* Ga<sub>2</sub>CuIr<sub>2</sub>FeTi<sub>2</sub> in P-4m2, #115: PBEsol+SOC net magnetization 0.12 μB per atom
* Zn<sub>4</sub>Co<sub>5</sub>Ta in P4/mmm, #123: r²SCAN net magnetization 0.64 μB per atom
* IrAgCo<sub>4</sub> in P4/mmm, #123: DFT-LDA net magnetization 1.00 μB per atom
* Pt<sub>2</sub>CoSc<sub>3</sub> in P4/mmm, #123: vdW-DF-C09 net magnetization 0.06 μB per atom